DFT results

| Compound | System | Method | Remark | Result |
|---|---|---|---|---|
| α-cristobalite SiO2(101) at a hydroxyl coverage of 4.9 nm⁻² (one OH per silanol Si) | reaction O-AlH2(NEtMe2)* + H2O → O-AlH(OH)(NEtMe2)* + H2 (co-reactant's ligand exchange; following O-H* + AlH3(NEtMe2) → O-AlH2(NEtMe2)* + H2; the grafted Al is bonded to one O of the surface), 1.63 nm² surface cell | r²SCAN+rVV10 | - | highest occupied orbital energy E_HOMO of the reacted slab (vacuum level at zero, any gaseous product desorbed) -6.76 eV; lowest unoccupied eigenvalue of the final-state slab (E_vac = 0, any gas-phase product removed) -0.82 eV; reaction-induced change in the cell's outward surface dipole, with any gaseous byproduct removed, relative to the surface before the step 0.10 e Å |
| NH2/H-terminated Si(100)-(2×1) (one of each per dimer, all NH2 on one side of the row) | etch step (*Si)2(*SiH)Si(NH2) + HCl(g) → (*Si)(*SiH)SiCl(NH2) + *SiH (HCl breaking the Si-Si back bond), 1.18 nm² supercell | r²SCAN+rVV10 | its k-points omit Γ, so the gap may be too wide | vacuum-referenced highest occupied eigenvalue of the slab prior to the step -4.53 eV; position of the slab's lowest empty level prior to reaction, with the vacuum level set to zero -3.02 eV; highest occupied orbital energy ε_HOMO of the slab relative to E_vac (post-step, any volatile product removed) -4.66 eV; lowest unoccupied orbital energy ε_LUMO of the slab relative to E_vac (post-step, any volatile product removed) -3.01 eV |